We ran HISS on N on O's site near the interface of amorphous Al2O3 on amorphous InGaZnO4 (2.7 Å into the amorphous InGaZnO4 from interface 2, at a site bonded to 1 Ga + 2 In + 1 Zn) (remark: one site in one model; a metastable level in HSE06; the glass itself may hold the carrier; the defect moves or rebonds away from this site; a nearby site is lower; a lower state of another sort isn't counted; includes a wider rearrangement of the stack; not converged with the cell's size; an unsure charge correction; the same calculation in HSE06 missed its lab check) and found that its transition level above valence band of amorphous InGaZnO4 (+4/+3) is 3.50 eV.

We ran HSE06 on r²SCAN+rVV10 geometries on the P21/c phase of Hf₀.₅Zr₀.₅O₂ (polar-phase (011) in-plane lattice, ε_∥ = 0%, this phase in its lowest-energy epitaxial orientation, single quasirandom Hf₁₆Zr₁₆O₆₄ supercell) (remark: not checked against measurements) and found that its highest filled level relative to the polar Pca21 film's (aligned at the anions) is -0.10 eV and its lowest empty level relative to the polar Pca21 film's (aligned at the anions) is -0.16 eV.